Computed values

rutile TiO2 with 1 Sc for Ti and 1 Ta for Ti in 16 formula units, lowest arrangement found, stress-free, space group Fmm2, the ideal rutile cell's axes a ≤ b by LDA (remark: not checked against measurements; functionals disagree on how polar it is; undoped rutile TiO2 comes out much too soft; includes local shifts around the defects) → avg. Ti polar shift ∥ a 0.000 Å, average polar shift of Ti in the b direction 0.000 Å, average c-axis polar displacement of titanium atoms 0.002 Å, ionic polarisation (point-charge model, formal valences) 0.0 μC/cm2
rutile TiO2 with 1 Ba for Ti and 2 Ta for Ti in 8 formula units, lowest arrangement found, stress-free, space group Cm, the ideal rutile cell's axes a ≤ b by r2SCAN+rVV10 (remark: not checked against measurements; the rutile cell is probably only metastable; the rutile cell is partly reconstructed; undoped rutile TiO2 comes out much too soft; includes local shifts around the defects) → avg. Ti polar shift ∥ a 0.127 Å, average polar shift of Ti in the b direction 0.127 Å, average c-axis polar displacement of titanium atoms 0.086 Å, ionic polarisation (point-charge model, formal valences) 28.0 μC/cm2
rutile TiO2 with 2 Ga_Ti and 1 V_O per 8-f.u. cell, most stable configuration found, (101)-oriented film pseudomorphic on SnO2, P1 symmetry, axes of the ideal rutile cell by LDA (remark: not checked against measurements; for one orientation of the dopants; undoped rutile TiO2 comes out much too soft; includes local shifts around the defects) → avg. Ti polar shift ∥ a 0.131 Å, average polar shift of Ti in the b direction 0.078 Å, average c-axis polar displacement of titanium atoms 0.093 Å
rutile TiO2 with 1 Nd for Ti and 1 F for O in 8 formula units, lowest arrangement found, stress-free, space group P1, the ideal rutile cell's axes a ≤ b by LDA (remark: not checked against measurements; the rutile cell is partly reconstructed; undoped rutile TiO2 comes out much too soft; includes local shifts around the defects) → avg. Ti polar shift ∥ a 0.031 Å, average polar shift of Ti in the b direction 0.034 Å, average c-axis polar displacement of titanium atoms 0.004 Å
rutile TiO2 with 1 Be_Ti and 1 V_O per 8-f.u. cell, lowest-energy configuration found, relaxed to zero stress, space group P1, parent rutile axes with a ≤ b by PBEsol (remark: not checked against measurements; undoped rutile TiO2 comes out much too soft; includes local shifts around the defects) → avg. Ti polar shift ∥ a 0.006 Å, average polar shift of Ti in the b direction 0.012 Å, average c-axis polar displacement of titanium atoms 0.104 Å
rutile-type TiO2 with 1 Er and 1 Ta substituted on the Ti sublattice per 8-formula-unit cell, lowest-energy configuration in the search, zero-stress geometry, symmetry Cm, a ≤ b along the parent rutile axes by LDA (remark: not checked against measurements; undoped rutile TiO2 comes out much too soft; includes local shifts around the defects) → avg. Ti polar shift ∥ a 0.027 Å, average polar shift of Ti in the b direction 0.027 Å, average c-axis polar displacement of titanium atoms 0.001 Å
TiO2:Ba,H (rutile, 1 Ba_Ti + 2 H_i in 16 f.u.), lowest-energy configuration found, relaxed to zero stress, space group P1, parent rutile axes with a ≤ b by PBEsol (remark: not checked against measurements; the rutile cell is partly reconstructed; the rutile cell can't hold a distortion that may lower it; undoped rutile TiO2 comes out much too soft; includes local shifts around the defects) → avg. Ti polar shift ∥ a 0.084 Å, average polar shift of Ti in the b direction 0.064 Å, average c-axis polar displacement of titanium atoms 0.032 Å
4-formula-unit SrTiO3 perovskite supercell with 1 Hf substituted for Ti, (111) film biaxially strained by -2%, P1 structure, pseudo-cubic cell with a ≤ b ≤ c by r2SCAN+rVV10 (remark: not checked against measurements; for one orientation of the dopants; omits the quantum motion that keeps real SrTiO3 non-polar; includes local shifts around the defects) → avg. Ti polar shift ∥ a 0.010 Å, average polar shift of Ti in the b direction 0.003 Å, average c-axis polar displacement of titanium atoms 0.055 Å
anatase TiO2 with 1 Ga for Ti and 1 Cl for O in 8 formula units, lowest arrangement found, stress-free, space group P1, the ideal anatase cell's axes a ≤ b by PBEsol (remark: not checked against measurements; includes local shifts around the defects) → avg. Ti polar shift ∥ a 0.015 Å, average polar shift of Ti in the b direction 0.169 Å, average c-axis polar displacement of titanium atoms 0.021 Å, ionic polarisation (point-charge model, formal valences) 17.5 μC/cm2
rutile TiO2 with 2 N_O + 1 V_O per 8 f.u., lowest-energy config. found, stress = 0, s.g. Imm2, ideal-rutile axes a ≤ b by r2SCAN+rVV10 (remark: not checked against measurements; undoped rutile TiO2 comes out much too soft; includes local shifts around the defects) → avg. Ti polar shift ∥ a 0.023 Å, average polar shift of Ti in the b direction 0.023 Å, average c-axis polar displacement of titanium atoms 0.000 Å, ionic polarisation (point-charge model, formal valences) 7.8 μC/cm2
rutile TiO2, (101) film at +2% biaxial strain, space group P1, the ideal rutile cell's axes by r2SCAN+rVV10 (remark: not checked against measurements; its symmetry isn't settled; undoped rutile TiO2 comes out much too soft) → avg. Ti polar shift ∥ a 0.001 Å, average polar shift of Ti in the b direction 0.000 Å, average c-axis polar displacement of titanium atoms 0.000 Å, ionic polarisation (point-charge model, formal valences) 0.2 μC/cm2
(Y, F) co-doped anatase TiO2 (1 Y_Ti + 1 F_O in 16 f.u.), lowest-energy configuration found, zero stress, space group Pm, axes of the ideal anatase cell with a ≤ b by r2SCAN+rVV10 (remark: not checked against measurements; includes local shifts around the defects) → avg. Ti polar shift ∥ a 0.000 Å, average polar shift of Ti in the b direction 0.007 Å, average c-axis polar displacement of titanium atoms 0.022 Å
rutile TiO2 with 2 Bi_Ti and 1 V_O per 12-f.u. cell, minimum-energy configuration among those sampled, fully optimized, Pm symmetry, axes as in undistorted rutile, ordered a ≤ b by PBEsol (remark: not checked against measurements; the rutile cell is partly reconstructed; the rutile cell can't hold a distortion that may lower it; functionals disagree on whether it's polar; undoped rutile TiO2 comes out much too soft; includes local shifts around the defects) → avg. Ti polar shift ∥ a 0.065 Å, average polar shift of Ti in the b direction 0.065 Å, average c-axis polar displacement of titanium atoms 0.045 Å
rutile TiO2 with 2 La_Ti and 1 V_O per 8-f.u. cell, most stable configuration found, (101)-oriented film pseudomorphic on SnO2, P1 symmetry, axes of the ideal rutile cell by PBEsol (remark: not checked against measurements; the rutile cell is probably only metastable; the rutile cell is partly reconstructed; for one orientation of the dopants; undoped rutile TiO2 comes out much too soft; includes local shifts around the defects) → avg. Ti polar shift ∥ a 0.016 Å, average polar shift of Ti in the b direction 0.005 Å, average c-axis polar displacement of titanium atoms 0.058 Å, ionic polarisation (point-charge model, formal valences) 10.6 μC/cm2
TiO2 in the rutile structure, (101) film clamped to the lattice of SnO2, space group Pc, the ideal rutile cell's axes by r2SCAN+rVV10 (remark: not checked against measurements; undoped rutile TiO2 comes out much too soft) → avg. Ti polar shift ∥ a 0.140 Å, average polar shift of Ti in the b direction 0.000 Å, average c-axis polar displacement of titanium atoms 0.092 Å
rutile TiO2 with 2 Er for Ti and 1 O vacancy in 12 formula units, lowest arrangement found, stress-free, space group P1, the ideal rutile cell's axes a ≤ b by LDA (remark: not checked against measurements; the rutile cell can't hold a distortion that may lower it; functionals disagree on whether it's polar; undoped rutile TiO2 comes out much too soft; includes local shifts around the defects) → avg. Ti polar shift ∥ a 0.035 Å, average polar shift of Ti in the b direction 0.043 Å, average c-axis polar displacement of titanium atoms 0.003 Å